[PBE0+SOC] HgPbS2 (space group P-4m2): atomic volume = 30 Å3/atom